| Crystal | Symmetry | System | Functional | Remark | Result |
|---|---|---|---|---|---|
| In8 Mg3 Sr3 | Immm | - | r²SCAN | - | density of states within about 0.4 eV of the Fermi energy 0.326 states/eV per atom |
| Ag4 Cu1 | C2/m | - | DFT-LDA | - | theoretical band gap 0.00 eV |
| Hf4CuZn | P4/mcc | neutral Hf-on-Cu antisite, 24-atom cell, from the pure elements | MACE-MPA-0 (machine-learned potential) | - | E_form 1.04 eV |
| Hg1 Na4 P2 | R-3m | (11-20) surface plane, 5.0 Å thick layer | GGA-PBEsol | - | theoretical minimum vertical band gap 1.034 eV |
| Ru2Al3 | I4/mmm | Pb substituting for Ru, 1 in 18 | HSE | - | density of states within about 0.4 eV of the Fermi energy 0.174 states/eV per atom |
| Ag1 Al1 Se1 Si1 Te3 | P1 | - | GGA-PBEsol | - | polycrystalline shear wave velocity 1.903 km/s; Debye temperature ΘD from the average sound velocity 206.9 K |
| MnSnSb2O8 | Cmmm | (010) surface, 6.8 Å film | DFT-LDA | not the ground state | density of states within about 0.2 eV of the Fermi energy 0.180 states/eV per atom; near-EF spin polarization 83.78 %; largest on-site spin moment 4.575 Bohr magnetons |
| Cd7 Se5 Te2 | R3m | neutral missing cadmium atom (site 7 of 7), cell size N_atoms = 42 | GGA-PBEsol | - | theoretical gap between the highest occupied and lowest unoccupied levels 0.000 eV |
| Al1 S2 Sn1 | I4/mcm | (100) surface plane, 15.6 Å thick layer | optB86b-vdW | doubtful | work function φ 4.50 eV |
| Ca1 Ga4 Pd2 Ru1 | R-3m | neutral missing calcium atom, cell size N_atoms = 32 | r²SCAN | - | average displacement of first-nearest-neighbor atoms away from the defect site -0.100 angstrom; max. displacement of host atoms 0.110 angstrom |
| Pt1 S1 Si1 | Pca2_1 | (100) surface plane, 11.5 Å thick layer | r²SCAN | doubtful | theoretical band gap 0.42 eV |
| Co1 Fe2 Pd3 | P4/mmm | (110) surface plane, 7.5 Å thick layer | r²SCAN | - | net magnetization 1.60 μ_B/atom |